| Crystal | Case | Functional | Remark | ¹⁷O C_Q [MHz] |
|---|---|---|---|---|
| amorphous InGaZnO4 (cooled at 270 K/ps) | O atom (bonded to 3 In and 1 Zn; 2.93 Å from the defect) at an O vacancy (charge 0; the missing O was bonded to 1 In, 1 Ga and 1 Zn; nearest metals Ga at 1.6 Å, In at 2.4 Å, Zn at 2.5 Å, Zn at 2.8 Å and In at 3.0 Å) | LAK on r2SCAN geometries | such values missed their lab check; a learned potential made the glass; it may ionize in a larger cell | 1.68 |